Calculated properties

[CrF2(OH)2(H2O)2]⁻(aq), octahedral, spin multiplicity 4
functional: B3LYP-D4/C-PCM with no outer waters
min. bond length (Cr-F): 1.908 Å
longest Cr–F bond length: 1.915 Å
d(Cr–OH): 1.922 Å
shortest Cr–OH2 bond length: 2.159 Å
length of the longest chromium–water bond: 2.167 Å

[CrO2F3]⁻(aq), trigonal bipyramidal, spin multiplicity 1
functional: B3LYP-D4/C-PCM with no outer waters
min. bond length (Cr-F): 1.818 Å
longest Cr–F bond length: 1.841 Å
Cr–O distance (terminal oxo): 1.565 Å